First-principles data

PBEsol+DMFT predicts that Ag2MnSnS4 (I-4) has a maximum PM-phase persistent d-shell moment of 4.693 Bohr magnetons and a largest unscreened (instantaneous) d-shell local moment of 4.727 Bohr magnetons.
r2SCAN meta-GGA gives InB₆As₇ (R3, no. 146) a transverse elastic wave velocity in the polycrystal of 4.326 km s⁻¹ and a θ_D from elastic constants of 570.0 K.
HSE06 hybrid DFT gives K2Cu (P6/mmm) a volume per atom of 39.9 Å^3/atom.
HSE06 hybrid DFT predicts that TlSrF3 (Pm-3m) (on the lattice of TlYbF3) has a calculated E_g (direct) of 5.695 eV and a median photon energy of the optical transitions of 9.981 eV.
PBEsol+DMFT predicts that TaFePd₄ (Cmmm, no. 65) has a maximum PM-phase persistent d-shell moment of 1.935 Bohr magnetons and a largest unscreened (instantaneous) d-shell local moment of 2.373 Bohr magnetons.
CHGNet 0.3.0+D3(BJ) (machine-learned potential) predicts that C10H2I2O2S2 (P21/c) has a wavenumber of the lowest-lying optical phonon at the Brillouin zone centre (negative if imaginary) of -74.28 1/cm.
PET-OMat-S (machine-learned potential) predicts that Ru₂Co₃PtAl₆ (P4/mmm, no. 123) has a ΔE_f of -0.67 eV/atom.
HSE06 hybrid DFT predicts that MgZnIn₄Se₈ (R3m, no. 160) has a calculated E_g (direct) of 0.738 eV.